Calculated properties

Crystal, Symmetry, Method, Result
orthorhombic Pt₃Co₄, "Cmmm, #65", r²SCAN, density 14.99 g/cm³; energy above competing phases 42 meV/atom; cohesive energy 5.23 eV/atom; states at Fermi level 0.73 per eV per atom
tetragonal GaMnN₂, "I-42d, #122", r²SCAN, density 5.53 g/cm³; energy above competing phases 192 meV/atom; cohesive energy 4.34 eV/atom; states at Fermi level 0.14 per eV per atom
rhombohedral Sc₄N₃, "R-3m, #166", r²SCAN, density 3.94 g/cm³; energy above competing phases 12 meV/atom; cohesive energy 6.22 eV/atom; states at Fermi level 0.25 per eV per atom
monoclinic CsAsSe₂, "P2₁/c, #14", r²SCAN, density 4.40 g/cm³; energy above competing phases 13 meV/atom; cohesive energy 2.90 eV/atom
LiAgP2S6, C2/m, r2SCAN+rVV10, density 2.96 g/cm³; energy above competing phases 8 meV/atom; cohesive energy 3.49 eV/atom
CuNi2Se6, Pbca, r²SCAN, density 6.53 g/cm³; energy above competing phases 2 meV/atom; cohesive energy 3.41 eV/atom; states at Fermi level 0.31 per eV per atom
Sn3(BO3)4, R-3, r2SCAN+rVV10, density 4.89 g/cm³; energy above competing phases 161 meV/atom; cohesive energy 5.80 eV/atom
tetragonal BeK₃F₅, "I4/mcm, #140", GGA-PBEsol, density 2.72 g/cm³
triclinic Ca₁₅ScSbO₄₈Se₁₅, "P1, #1", r2SCANh, density 4.03 g/cm³; energy above competing phases 31 meV/atom
Ni2Cu4Sn5, C2/c, r²SCAN, density 8.53 g/cm³; energy above competing phases 13 meV/atom; cohesive energy 3.79 eV/atom; states at Fermi level 0.33 per eV per atom
tetragonal In₄Ag₁₁Sm₅, "I4/m, #87", r²SCAN, density 9.24 g/cm³; energy above competing phases 21 meV/atom; states at Fermi level 0.46 per eV per atom
hexagonal Zr₃₁Sc₈Ba, "P-6m2, #187", r²SCAN, density 5.76 g/cm³; energy above competing phases 78 meV/atom; cohesive energy 5.21 eV/atom; states at Fermi level 0.79 per eV per atom